Relaxed structures from a DFT study of Zr at the coincidence interface of Mo(110) with two sheets of graphene

They can include metastable forms and reference structures, such as a clean host or a free molecule. Learned potentials proposed many of the starting structures, and made any amorphous part.

A periodic cell (127 Mo and 1 Zr atoms), relaxed in r2SCAN+rVV10:
128
Lattice="12.5754 0 0 0 12.5754 0 0 0 12.5754" pbc="T T T"
Zr 0 0 0
Mo 3.162 0.001 0
Mo 6.287 0 0
Mo 9.413 0.001 -0.001
Mo 6.287 3.146 0
Mo 0 3.162 0
Mo 3.15 3.151 0
Mo 9.424 3.151 0
Mo 0 6.288 0
Mo 3.145 6.288 0
Mo 6.287 6.288 0
Mo 9.43 6.288 -0.001
Mo 0 9.414 0
Mo 3.15 9.425 0
Mo 6.288 9.43 -0.001
Mo 9.425 9.425 0
Mo 1.6 1.601 1.6
Mo 4.724 1.573 1.572
Mo 7.851 1.573 1.572
Mo 10.975 1.601 1.6
Mo 1.573 4.724 1.572
Mo 4.716 4.716 1.572
Mo 7.859 4.716 1.572
Mo 11.003 4.724 1.572
Mo 1.572 7.852 1.572
Mo 4.716 7.86 1.572
Mo 7.859 7.86 1.572
Mo 11.002 7.852 1.573
Mo 1.601 10.975 1.6
Mo 4.724 11.003 1.572
Mo 7.851 11.003 1.573
Mo 10.974 10.975 1.601
Mo 3.15 0 3.15
Mo 6.287 0.001 3.145
Mo 3.141 3.142 3.141
Mo 6.287 3.145 3.144
Mo 9.433 3.142 3.141
Mo 0 6.288 3.145
Mo 3.144 6.288 3.144
Mo 6.287 6.288 3.146
Mo 9.43 6.288 3.144
Mo 3.141 9.434 3.141
Mo 6.287 9.431 3.144
Mo 9.433 9.434 3.141
Mo -0.001 0.001 3.162
Mo 9.424 0 3.15
Mo -0.001 3.151 3.15
Mo -0.001 9.425 3.15
Mo 1.572 1.573 4.723
Mo 4.716 1.573 4.715
Mo 7.859 1.573 4.716
Mo 11.003 1.573 4.724
Mo 1.572 4.717 4.715
Mo 4.717 4.718 4.717
Mo 7.857 4.718 4.717
Mo 11.002 4.716 4.715
Mo 1.572 7.86 4.716
Mo 4.717 7.858 4.717
Mo 7.857 7.858 4.717
Mo 11.003 7.86 4.716
Mo 1.572 11.003 4.723
Mo 4.715 11.003 4.715
Mo 7.859 11.004 4.716
Mo 11.002 11.003 4.724
Mo 0 0.001 6.287
Mo 3.145 0.001 6.287
Mo 6.287 0 6.287
Mo 9.43 0.001 6.288
Mo 0 3.146 6.287
Mo 3.144 3.145 6.288
Mo 6.287 3.146 6.288
Mo 9.431 3.145 6.287
Mo 0 6.288 6.287
Mo 3.146 6.288 6.287
Mo 6.287 6.288 6.287
Mo 9.429 6.288 6.287
Mo 0 9.43 6.287
Mo 3.144 9.431 6.288
Mo 6.288 9.43 6.287
Mo 9.431 9.431 6.287
Mo 1.572 1.573 7.851
Mo 4.715 1.573 7.859
Mo 7.859 1.573 7.859
Mo 11.002 1.573 7.851
Mo 1.572 4.716 7.859
Mo 4.718 4.718 7.858
Mo 7.858 4.718 7.857
Mo 11.003 4.717 7.859
Mo 1.572 7.86 7.859
Mo 4.718 7.858 7.858
Mo 7.858 7.858 7.857
Mo 11.003 7.86 7.859
Mo 1.572 11.003 7.851
Mo 4.716 11.004 7.859
Mo 7.859 11.003 7.859
Mo 11.002 11.003 7.851
Mo 0 0.001 9.412
Mo 3.15 0.001 9.425
Mo 6.288 0.001 9.43
Mo 9.425 0.001 9.425
Mo 3.142 3.142 9.434
Mo 6.288 3.145 9.431
Mo 9.434 3.142 9.433
Mo 0 3.151 9.425
Mo 0 6.288 9.43
Mo 3.144 6.288 9.431
Mo 6.288 6.288 9.429
Mo 9.431 6.288 9.43
Mo 0 9.425 9.425
Mo 3.142 9.434 9.434
Mo 6.288 9.431 9.43
Mo 9.434 9.434 9.434
Mo 1.601 1.601 10.974
Mo 4.724 1.573 11.002
Mo 7.851 1.573 11.003
Mo 10.974 1.601 10.975
Mo 1.572 4.725 11.002
Mo 4.716 4.716 11.003
Mo 7.859 4.716 11.002
Mo 11.003 4.724 11.003
Mo 1.572 7.852 11.002
Mo 4.716 7.86 11.003
Mo 7.859 7.86 11.002
Mo 11.002 7.852 11.003
Mo 1.6 10.975 10.974
Mo 4.724 11.003 11.002
Mo 7.851 11.003 11.003
Mo 10.974 10.975 10.975

A periodic cell (128 Mo and 1 Zr atoms), relaxed in r2SCAN+rVV10:
129
Lattice="12.5754 0 0 0 12.5754 0 0 0 12.5754" pbc="T T T"
Mo 4.482 11.227 1.214
Mo 7.927 7.786 1.312
Mo 7.828 1.612 1.539
Mo 10.944 1.603 1.549
Mo 4.68 1.669 1.549
Mo 7.832 4.722 1.534
Mo 1.535 4.768 1.549
Mo 4.671 4.758 1.539
Mo 1.525 7.885 1.541
Mo 4.689 7.903 1.548
Mo 10.989 7.88 1.533
Mo 7.81 11.022 1.546
Mo 10.955 11.04 1.539
Mo 1.482 1.657 1.584
Mo 10.965 4.747 1.551
Mo 1.468 11.033 1.552
Mo 5.556 10.164 2.897
Mo 9.382 0.024 3.118
Mo 12.522 0.034 3.123
Mo 3.087 0.053 3.116
Mo 6.257 0.13 3.128
Mo 3.104 3.193 3.123
Mo 6.248 3.172 3.117
Mo 9.396 3.168 3.12
Mo 12.54 3.173 3.114
Mo 6.247 6.207 3.11
Mo 3.115 6.331 3.119
Mo 9.401 6.31 3.126
Mo 12.545 6.317 3.119
Mo 3.01 9.456 3.127
Mo 9.505 9.468 3.108
Mo 12.542 9.465 3.117
Mo 7.055 8.652 3.452
Mo 1.532 1.608 4.696
Mo 4.669 1.63 4.705
Mo 7.829 1.606 4.697
Mo 10.966 1.595 4.689
Mo 1.544 4.748 4.689
Mo 4.673 4.735 4.699
Mo 7.841 4.7 4.711
Mo 10.995 4.72 4.682
Mo 1.534 7.887 4.698
Mo 4.669 7.894 4.699
Mo 11.016 7.874 4.709
Mo 1.509 11.046 4.706
Mo 7.823 11.046 4.697
Mo 10.98 11.042 4.697
Mo 4.554 11.161 4.905
Mo 8.129 7.591 5.134
Mo 9.392 0.025 6.261
Mo 12.526 0.033 6.265
Mo 3.068 0.072 6.299
Mo 6.26 0.061 6.285
Mo 9.408 3.138 6.273
Mo 3.105 3.188 6.264
Mo 6.251 3.167 6.27
Mo 12.547 3.167 6.261
Mo 0.001 6.305 6.274
Mo 3.112 6.324 6.261
Mo 6.224 6.261 6.316
Mo 3.078 9.453 6.287
Mo 6.242 9.472 6.262
Mo 9.454 9.49 6.316
Mo 12.548 9.462 6.269
Mo 9.546 6.168 6.388
Mo 1.524 1.615 7.824
Mo 4.678 1.616 7.83
Mo 7.826 1.597 7.836
Mo 10.967 1.593 7.837
Mo 1.547 4.748 7.836
Mo 4.674 4.749 7.838
Mo 1.541 7.889 7.837
Mo 4.683 7.896 7.838
Mo 1.523 11.038 7.832
Mo 7.818 11.032 7.837
Mo 10.966 11.041 7.837
Mo 7.831 4.718 7.86
Mo 11.008 4.707 7.865
Mo 7.825 7.888 7.887
Mo 10.994 7.884 7.86
Mo 4.673 11.041 7.854
Mo 3.094 0.046 9.371
Mo 6.256 0.037 9.39
Mo 9.388 0.027 9.405
Mo 12.516 0.03 9.397
Mo 3.11 3.197 9.397
Mo 6.247 3.173 9.411
Mo 9.393 3.158 9.414
Mo 12.542 3.172 9.413
Mo 3.112 6.326 9.407
Mo 6.249 6.312 9.415
Mo 9.412 6.301 9.422
Mo 12.557 6.319 9.412
Mo 3.102 9.459 9.392
Mo 6.248 9.466 9.405
Mo 9.401 9.464 9.413
Mo 12.541 9.466 9.409
Mo 1.478 1.659 10.934
Mo 4.703 1.66 10.926
Mo 7.827 7.886 10.937
Mo 1.479 11.008 10.926
Mo 4.689 11.025 10.9
Mo 7.833 1.603 10.973
Mo 10.95 1.601 10.98
Mo 7.824 4.737 10.972
Mo 10.978 4.734 10.985
Mo 1.535 4.762 10.979
Mo 4.675 4.765 10.975
Mo 1.534 7.88 10.975
Mo 4.68 7.892 10.972
Mo 10.976 7.887 10.971
Mo 7.821 11.033 10.971
Mo 10.95 11.037 10.975
Mo 12.486 0.043 12.542
Zr 3.007 0.129 12.457
Mo 6.271 0.086 12.496
Mo 3.096 3.226 12.544
Mo 6.254 3.19 12.545
Mo 9.394 3.167 12.549
Mo 6.24 6.295 12.523
Mo 9.428 6.284 12.51
Mo 12.547 6.32 12.548
Mo 3.05 9.442 12.496
Mo 6.25 9.462 12.532
Mo 9.418 9.475 12.521
Mo 12.523 9.46 12.545
Mo 9.38 0.025 12.553
Mo 12.526 3.188 12.555
Mo 3.112 6.334 12.553

A periodic cell (88 C, 95 Mo and 1 Zr atoms), relaxed in r2SCAN+rVV10 with the first 60 atoms held:
184
Lattice="1.8149 10.2666 0 -9.9819 5.1333 0 1.5356 -0.8638 19.158" pbc="T T T"
C -5.473 10.73 13.515
C -4.086 11.024 13.556
C -4.894 8.398 13.664
C -3.52 8.694 13.7
C -5.863 9.403 13.68
C -3.122 10.023 13.72
C -6.438 11.729 13.681
C -6.036 13.057 13.738
C -4.665 13.352 13.743
C -3.699 12.345 13.768
C -5.284 7.086 13.942
C -6.088 4.4 14.004
C 2.191 6.304 14.019
C -2.564 7.698 13.98
C -7.204 9.109 14.049
C -6.99 14.052 14.034
C -4.173 2.376 14.132
C -4.732 4.732 14.127
C -8.411 5.111 14.133
C -7.046 5.419 14.098
C -4.325 6.07 14.054
C -2.96 6.374 14.087
C -6.639 6.76 14.107
C -1.772 10.313 14.091
C 1.794 4.966 14.169
C 1.209 7.289 14.19
C -7.604 7.77 14.231
C -1.184 7.99 14.183
C 1.611 8.627 14.218
C -0.783 9.33 14.216
C 0.599 0.989 14.321
C -1.795 1.696 14.327
C 0.995 2.318 14.279
C -3.769 3.719 14.279
C -2.386 4.034 14.284
C 0.403 4.657 14.289
C -1.989 5.363 14.285
C -0.193 6.996 14.263
C 0.618 9.624 14.3
C -1.373 11.651 14.26
C -0.797 0.695 14.408
C -1.396 3.029 14.396
C 0.005 3.324 14.389
C -0.593 5.658 14.356
Mo -6.158 7.075 16.447
Mo 1.085 1.962 16.542
Mo -7.962 4.524 16.469
Mo -5.227 4.489 16.457
Mo -2.489 4.467 16.54
Mo -3.43 7.044 16.461
Mo 2.043 7.047 16.482
Mo -0.707 7.073 16.534
Mo -7.042 9.609 16.457
Mo -4.327 9.641 16.536
Mo -1.64 9.649 16.503
Mo 1.114 9.608 16.546
Mo -5.235 12.199 16.531
Mo -2.529 12.222 16.48
Mo -1.604 1.899 16.568
Mo 0.206 4.518 16.552
Mo -0.414 2.798 1.748
Mo -9.49 5.365 1.738
Mo -6.78 5.372 1.733
Mo -4.054 5.369 1.75
Mo -7.676 7.929 1.732
Mo -4.963 7.934 1.735
Mo 0.489 7.934 1.741
Mo -8.59 10.5 1.743
Mo -5.871 10.501 1.731
Mo -3.143 10.493 1.742
Mo -6.772 13.066 1.732
Mo -4.049 13.066 1.742
Mo -3.142 2.802 1.764
Mo -1.324 5.363 1.761
Mo -2.227 7.922 1.756
Mo -0.426 10.505 1.755
Mo -1.319 1.521 3.981
Mo -7.677 4.088 3.954
Mo -4.954 4.096 3.969
Mo -2.227 4.085 3.994
Mo 0.488 4.078 3.974
Mo -5.858 6.648 3.969
Mo -3.143 6.645 3.98
Mo -0.426 6.642 3.99
Mo -8.597 6.656 3.973
Mo -6.777 9.215 3.953
Mo -4.042 9.216 3.957
Mo -1.322 9.213 3.973
Mo 1.389 9.22 3.964
Mo -7.692 11.788 3.961
Mo -4.949 11.786 3.953
Mo -2.224 11.796 3.982
Mo -5.871 10.504 6.128
Mo -6.772 13.08 6.148
Mo 0.504 0.233 6.187
Mo -3.144 2.809 6.22
Mo -6.772 5.375 6.175
Mo -1.328 5.377 6.239
Mo 1.379 5.366 6.18
Mo -7.695 7.923 6.176
Mo -4.956 7.929 6.154
Mo -2.23 7.931 6.214
Mo 0.491 7.957 6.218
Mo -3.121 10.503 6.173
Mo -0.401 10.504 6.21
Mo -4.036 13.089 6.17
Mo -0.461 2.815 6.273
Mo -4.006 5.346 6.256
Mo -1.292 1.431 8.34
Mo -7.706 4.114 8.334
Mo -5.884 6.657 8.332
Mo -6.758 9.21 8.299
Mo -4.085 9.279 8.297
Mo -7.647 11.769 8.319
Mo -4.971 11.825 8.288
Mo -5.017 4.087 8.373
Mo 0.579 4.088 8.4
Mo -8.593 6.657 8.395
Mo -3.17 6.74 8.439
Mo -0.402 6.657 8.402
Mo -1.349 9.231 8.395
Mo 1.392 9.174 8.38
Mo -2.229 11.759 8.363
Zr -2.199 4.068 8.97
C -6.564 10.438 10.443
C -5.163 10.733 10.434
C -5.969 8.104 10.483
C -4.575 8.403 10.539
C -4.173 9.726 10.541
C -2.788 10.041 10.542
C -4.768 12.064 10.52
C -5.764 13.069 10.491
C -7.186 4.136 10.604
C -5.786 4.432 10.645
C -5.384 5.772 10.643
C 1.052 5.991 10.594
C -6.373 6.767 10.598
C -6.963 9.105 10.552
C -7.55 11.445 10.569
C -3.375 12.376 10.573
C -7.159 12.779 10.559
C -4.797 3.449 10.747
C -7.768 6.469 10.733
C 0.088 7.004 10.714
C -3.599 7.391 10.695
C -2.23 7.695 10.705
C -8.351 8.792 10.688
C -1.819 9.033 10.692
C -2.389 11.383 10.7
C 0.652 4.651 10.764
C -8.171 5.132 10.759
C -3.995 6.066 10.785
C -1.271 6.674 10.805
C 0.496 8.343 10.792
C 1.857 8.652 10.8
C 1.234 2.325 10.88
C -0.465 9.36 10.869
C 2.259 9.971 10.979
C -3.45 3.744 11.131
C -0.698 4.36 11.111
C -3.047 5.075 11.131
C -1.668 5.366 11.12
C -0.078 10.674 11.138
C -1.046 11.675 11.053
C -0.516 0.701 11.211
C -0.113 2.029 11.21
C -2.477 2.74 11.252
C -1.091 3.033 11.294
Mo -6.161 3.218 18.65
Mo -7.05 5.78 18.643
Mo -4.329 5.79 18.639
Mo -5.225 8.352 18.645
Mo 0.213 0.65 18.712
Mo -3.445 3.212 18.685
Mo -0.699 3.218 18.723
Mo 2.047 3.226 18.676
Mo -1.608 5.784 18.704
Mo 1.133 5.792 18.678
Mo -2.51 8.338 18.676
Mo 0.206 8.346 18.68
Mo 2.922 8.357 18.678
Mo -6.141 10.932 18.651
Mo -3.435 10.903 18.663
Mo -0.721 10.905 18.689

A periodic cell (88 C, 95 Mo and 1 Zr atoms), relaxed in r2SCAN+rVV10 with the first 60 atoms held:
184
Lattice="1.8149 10.2666 0 -9.9819 5.1333 0 1.5356 -0.8638 19.158" pbc="T T T"
C -5.473 10.73 13.515
C -4.086 11.024 13.556
C -4.894 8.398 13.664
C -3.52 8.694 13.7
C -5.863 9.403 13.68
C -3.122 10.023 13.72
C -6.438 11.729 13.681
C -6.036 13.057 13.738
C -4.665 13.352 13.743
C -3.699 12.345 13.768
C -5.284 7.086 13.942
C -6.088 4.4 14.004
C 2.191 6.304 14.019
C -2.564 7.698 13.98
C -7.204 9.109 14.049
C -6.99 14.052 14.034
C -4.173 2.376 14.132
C -4.732 4.732 14.127
C -8.411 5.111 14.133
C -7.046 5.419 14.098
C -4.325 6.07 14.054
C -2.96 6.374 14.087
C -6.639 6.76 14.107
C -1.772 10.313 14.091
C 1.794 4.966 14.169
C 1.209 7.289 14.19
C -7.604 7.77 14.231
C -1.184 7.99 14.183
C 1.611 8.627 14.218
C -0.783 9.33 14.216
C 0.599 0.989 14.321
C -1.795 1.696 14.327
C 0.995 2.318 14.279
C -3.769 3.719 14.279
C -2.386 4.034 14.284
C 0.403 4.657 14.289
C -1.989 5.363 14.285
C -0.193 6.996 14.263
C 0.618 9.624 14.3
C -1.373 11.651 14.26
C -0.797 0.695 14.408
C -1.396 3.029 14.396
C 0.005 3.324 14.389
C -0.593 5.658 14.356
Mo -6.158 7.075 16.447
Mo 1.085 1.962 16.542
Mo -7.962 4.524 16.469
Mo -5.227 4.489 16.457
Mo -2.489 4.467 16.54
Mo -3.43 7.044 16.461
Mo 2.043 7.047 16.482
Mo -0.707 7.073 16.534
Mo -7.042 9.609 16.457
Mo -4.327 9.641 16.536
Mo -1.64 9.649 16.503
Mo 1.114 9.608 16.546
Mo -5.235 12.199 16.531
Mo -2.529 12.222 16.48
Mo -1.604 1.899 16.568
Mo 0.206 4.518 16.552
Mo -9.496 5.365 1.746
Mo -6.779 5.371 1.734
Mo -4.059 5.369 1.743
Mo -7.685 7.933 1.734
Mo -4.963 7.939 1.735
Mo -2.229 7.927 1.746
Mo -8.584 10.503 1.738
Mo -5.867 10.499 1.732
Mo -6.774 13.071 1.735
Mo -4.058 13.069 1.742
Mo -3.143 2.8 1.759
Mo -0.415 2.795 1.756
Mo -1.317 5.361 1.757
Mo 0.487 7.939 1.754
Mo -3.137 10.495 1.75
Mo -0.42 10.503 1.763
Mo -1.327 1.518 3.998
Mo -7.691 4.095 3.972
Mo -4.948 4.085 3.971
Mo -2.235 4.083 3.984
Mo 0.479 4.077 3.985
Mo -8.593 6.647 3.973
Mo -3.132 6.65 3.966
Mo -5.871 6.655 3.953
Mo -0.417 6.654 3.979
Mo -6.785 9.22 3.957
Mo -4.036 9.216 3.959
Mo -1.312 9.224 3.991
Mo 1.398 9.225 3.983
Mo -7.688 11.789 3.964
Mo -4.955 11.79 3.951
Mo -2.229 11.792 3.976
Mo -4.957 7.931 6.142
Mo -5.861 10.507 6.13
Mo -0.412 2.809 6.239
Mo -6.778 5.369 6.172
Mo -4.06 5.374 6.174
Mo -1.338 5.371 6.226
Mo 1.377 5.378 6.195
Mo -7.692 7.927 6.178
Mo -2.228 7.918 6.214
Mo 0.492 7.941 6.231
Mo -3.12 10.512 6.168
Mo -0.407 10.497 6.24
Mo -6.776 13.079 6.162
Mo -4.035 13.087 6.167
Mo 0.444 0.264 6.273
Mo -3.089 2.792 6.267
Mo -7.665 4.1 8.34
Mo -5.843 6.644 8.317
Mo -6.75 9.2 8.304
Mo -4.077 9.249 8.303
Mo -7.64 11.739 8.328
Mo -4.964 11.814 8.286
Mo -4.951 4.089 8.361
Mo 0.495 4.125 8.389
Mo -2.272 4.167 8.366
Mo -0.405 6.64 8.421
Mo -8.51 6.669 8.393
Mo -3.151 6.698 8.376
Mo -1.342 9.216 8.394
Mo -2.303 11.782 8.372
Mo 1.427 9.131 8.457
Zr -1.33 1.543 8.991
C -5.079 10.592 10.427
C -5.879 7.963 10.474
C -4.481 8.257 10.508
C -4.09 9.588 10.536
C -2.706 9.905 10.544
C -6.48 10.298 10.461
C -4.681 11.925 10.524
C -5.675 12.926 10.49
C -7.088 3.998 10.592
C -5.689 4.294 10.65
C -5.284 5.631 10.642
C 1.141 5.857 10.643
C -6.275 6.63 10.587
C -8.262 8.655 10.639
C -6.873 8.967 10.551
C -7.464 11.305 10.599
C -3.29 12.234 10.62
C -7.065 12.63 10.591
C -8.073 4.992 10.684
C -7.67 6.332 10.677
C -3.507 7.248 10.7
C -2.14 7.555 10.713
C -1.738 8.898 10.691
C -2.307 11.246 10.715
C 1.327 2.182 10.799
C -4.705 3.305 10.766
C 0.742 4.518 10.779
C -3.903 5.926 10.804
C 0.177 6.869 10.761
C 0.582 8.204 10.803
C 1.947 8.507 10.778
C -0.381 9.222 10.842
C -1.181 6.541 10.861
C 2.343 9.831 10.864
C -3.349 3.603 11.072
C -0.605 4.223 11.091
C -2.944 4.925 11.06
C -1.573 5.225 11.104
C -0.964 11.535 11.101
C -0.426 0.557 11.176
C -0.024 1.888 11.161
C -2.382 2.598 11.24
C 0.006 10.533 11.151
C -0.997 2.893 11.263
Mo -7.05 5.781 18.646
Mo -4.333 5.791 18.641
Mo -5.222 8.356 18.642
Mo 0.213 0.65 18.713
Mo -6.164 3.218 18.651
Mo -3.445 3.212 18.683
Mo -0.698 3.218 18.725
Mo 2.047 3.225 18.675
Mo -1.607 5.784 18.706
Mo 1.135 5.793 18.674
Mo -2.512 8.339 18.671
Mo 0.207 8.347 18.685
Mo 2.923 8.357 18.677
Mo -6.144 10.932 18.658
Mo -3.432 10.907 18.667
Mo -0.72 10.904 18.693

A periodic cell (88 C, 95 Mo and 1 Zr atoms), relaxed in r2SCAN+rVV10 with the first 60 atoms held:
184
Lattice="1.8149 10.2666 0 -9.9819 5.1333 0 1.5356 -0.8638 19.158" pbc="T T T"
C -5.473 10.73 13.515
C -4.086 11.024 13.556
C -4.894 8.398 13.664
C -3.52 8.694 13.7
C -5.863 9.403 13.68
C -3.122 10.023 13.72
C -6.438 11.729 13.681
C -6.036 13.057 13.738
C -4.665 13.352 13.743
C -3.699 12.345 13.768
C -5.284 7.086 13.942
C -6.088 4.4 14.004
C 2.191 6.304 14.019
C -2.564 7.698 13.98
C -7.204 9.109 14.049
C -6.99 14.052 14.034
C -4.173 2.376 14.132
C -4.732 4.732 14.127
C -8.411 5.111 14.133
C -7.046 5.419 14.098
C -4.325 6.07 14.054
C -2.96 6.374 14.087
C -6.639 6.76 14.107
C -1.772 10.313 14.091
C 1.794 4.966 14.169
C 1.209 7.289 14.19
C -7.604 7.77 14.231
C -1.184 7.99 14.183
C 1.611 8.627 14.218
C -0.783 9.33 14.216
C 0.599 0.989 14.321
C -1.795 1.696 14.327
C 0.995 2.318 14.279
C -3.769 3.719 14.279
C -2.386 4.034 14.284
C 0.403 4.657 14.289
C -1.989 5.363 14.285
C -0.193 6.996 14.263
C 0.618 9.624 14.3
C -1.373 11.651 14.26
C -0.797 0.695 14.408
C -1.396 3.029 14.396
C 0.005 3.324 14.389
C -0.593 5.658 14.356
Mo -6.158 7.075 16.447
Mo 1.085 1.962 16.542
Mo -7.962 4.524 16.469
Mo -5.227 4.489 16.457
Mo -2.489 4.467 16.54
Mo -3.43 7.044 16.461
Mo 2.043 7.047 16.482
Mo -0.707 7.073 16.534
Mo -7.042 9.609 16.457
Mo -4.327 9.641 16.536
Mo -1.64 9.649 16.503
Mo 1.114 9.608 16.546
Mo -5.235 12.199 16.531
Mo -2.529 12.222 16.48
Mo -1.604 1.899 16.568
Mo 0.206 4.518 16.552
Mo -3.154 2.802 1.749
Mo -0.415 2.795 1.745
Mo -9.501 5.365 1.746
Mo -6.793 5.376 1.732
Mo -4.064 5.374 1.739
Mo -1.326 5.368 1.742
Mo -7.684 7.935 1.728
Mo -4.968 7.939 1.732
Mo -2.229 7.93 1.749
Mo -8.591 10.508 1.745
Mo -5.875 10.504 1.73
Mo -3.151 10.499 1.742
Mo -6.782 13.071 1.738
Mo -4.063 13.07 1.739
Mo 0.487 7.938 1.753
Mo -0.425 10.502 1.752
Mo -4.054 9.223 3.948
Mo -1.338 1.521 3.977
Mo -7.694 4.085 3.965
Mo -4.973 4.093 3.952
Mo -2.233 4.089 3.964
Mo 0.48 4.093 3.968
Mo -8.607 6.648 3.975
Mo -5.886 6.657 3.953
Mo -3.137 6.651 3.961
Mo -0.414 6.663 3.987
Mo -6.789 9.222 3.957
Mo -1.33 9.226 3.971
Mo 1.384 9.223 3.985
Mo -7.686 11.795 3.973
Mo -4.974 11.795 3.962
Mo -2.234 11.788 3.969
Mo -4.962 7.939 6.132
Mo -5.877 10.513 6.142
Mo 0.487 0.243 6.219
Mo -3.163 2.822 6.179
Mo -0.442 2.81 6.209
Mo -6.793 5.365 6.175
Mo -4.063 5.369 6.155
Mo -1.342 5.356 6.218
Mo 1.379 5.378 6.206
Mo -7.71 7.943 6.178
Mo -2.231 7.938 6.181
Mo 0.48 7.934 6.229
Mo -3.133 10.523 6.161
Mo -6.824 13.101 6.239
Mo -4.054 13.079 6.166
Mo -0.384 10.498 6.253
Mo -1.378 1.616 8.328
Mo -4.939 4.079 8.334
Mo -5.865 6.637 8.305
Mo -3.182 6.672 8.337
Mo -6.75 9.183 8.301
Mo -4.077 9.243 8.288
Mo -4.945 11.8 8.303
Mo -7.623 4.101 8.37
Mo -2.237 4.131 8.367
Mo 0.498 4.098 8.403
Mo -8.605 6.706 8.373
Mo -0.437 6.65 8.4
Mo -1.429 9.219 8.374
Mo -7.657 11.721 8.415
Mo -2.233 11.789 8.371
Zr 1.348 9.261 8.916
C -4.909 10.419 10.431
C -5.111 5.455 10.539
C -5.712 7.791 10.46
C -4.312 8.085 10.459
C -3.915 9.418 10.525
C -6.304 10.123 10.514
C -4.507 11.758 10.535
C -6.909 3.826 10.619
C -5.507 4.12 10.612
C -3.719 5.746 10.629
C -7.501 6.152 10.635
C -6.107 6.459 10.557
C -3.328 7.077 10.599
C -1.95 7.391 10.601
C -8.088 8.482 10.606
C -6.704 8.798 10.559
C -2.524 9.732 10.597
C -5.5 12.754 10.559
C -4.522 3.125 10.748
C 0.92 4.352 10.746
C 1.33 5.69 10.708
C -1.548 8.736 10.707
C -7.282 11.132 10.662
C -3.111 12.056 10.662
C -6.892 12.462 10.712
C -7.895 4.809 10.751
C -0.989 6.378 10.755
C 0.37 6.709 10.81
C -8.484 7.143 10.776
C -2.126 11.07 10.781
C -2.757 4.741 10.888
C -1.394 5.046 10.907
C -3.161 3.421 11.023
C -0.431 4.036 10.986
C -0.197 9.033 11.034
C 0.153 1.72 11.123
C 0.77 8.024 11.077
C 2.147 8.315 11.083
C 2.548 9.644 11.097
C -0.781 11.365 11.13
C -0.237 0.383 11.234
C -2.199 2.423 11.23
C -0.816 2.719 11.226
C 0.194 10.358 11.218
Mo -7.052 5.781 18.642
Mo -4.333 5.794 18.637
Mo -5.227 8.357 18.644
Mo 0.21 0.65 18.711
Mo -6.166 3.219 18.651
Mo -3.451 3.214 18.682
Mo -0.7 3.219 18.724
Mo 2.046 3.227 18.67
Mo -1.612 5.787 18.698
Mo 1.134 5.795 18.676
Mo -2.513 8.341 18.673
Mo 0.205 8.347 18.685
Mo 2.921 8.358 18.675
Mo -6.145 10.934 18.654
Mo -3.438 10.907 18.665
Mo -0.724 10.906 18.689
